DFT results

- MgO in Fm-3m, vacancy of Mg next to interstitial H, charge +1, spin 1, about Cs symmetry, nucleus: O with 5 Mg at 2.12 to 2.24 Å, with the most spin: HSE06 hybrid DFT (remark: HSE06, which gave the structure, may spread the hole too far) principal component of A(¹⁷O) with the smallest absolute value 33.2 MHz, intermediate-magnitude principal value of the ¹⁷O hyperfine tensor 34.7 MHz, largest-magnitude principal value of the ¹⁷O hyperfine tensor -135 MHz, core contribution to the ¹⁷O Fermi contact term 47.9 MHz
- amorphous InGaZnO$_{4}$, In atom (neighbours O at 2.06, 2.12, 2.13 and 2.19 Å; H at 1.86 Å; nearest metal In at 3.16 Å; 1.86 Å from the defect) at interstitial H (charge -1; as H on metal; nearest metals In at 1.9 Å, In at 2.2 Å, Ga at 2.6 Å, Ga at 2.6 Å and Zn at 2.8 Å): r2SCAN meta-GGA (remark: such values missed their lab check, which had only other elements; a learned potential made the glass; usually not the lowest form at this charge) ¹¹⁵In quadrupolar coupling constant C_Q -187 MHz, electric field gradient asymmetry parameter 0.78
- clean Ru(0001), one impact of a neutral 35 eV Ar atom, impact along the surface normal, target point offset 0.1 Å from the center of the largest top-layer opening, initial lateral distances 1.46 and 1.58 Å to top Ru atoms, substrate temperature 0 K, depths referenced to the highest host atom, positive inward: r2SCAN molecular dynamics (remark: one trajectory, not a mean) instantaneous slab kinetic energy (t = 1 fs) 0.00 eV, instantaneous slab kinetic energy (t = 6 fs) 0.00 eV, instantaneous slab kinetic energy (t = 11 fs) 0.00 eV, instantaneous slab kinetic energy (t = 16.1 fs) 0.01 eV, instantaneous slab kinetic energy (t = 21.3 fs) 0.08 eV, instantaneous slab kinetic energy (t = 27.5 fs) 1.68 eV
- 4H-SiC in P63mc, Cl on C's site next to interstitial O, in its lowest form at each charge: HSE06 hybrid DFT (remark: it may have changed its form; not checked against measurements) ΔE$_{form}$ (-2% biaxial strain, (001) plane, q = +1, E$_{F}$ at VBM) 858 meV, ΔE$_{form}$ (+2% biaxial strain, (001) plane, q = +1, E$_{F}$ at VBM) -841 meV